When AlGaAsSb (P3m1) (+0.8% uniaxial deformation along [0001]) is calculated with DFT-LDA, the softest optical mode frequency at q = 0 (negative if unstable) is 52.38 cm-1.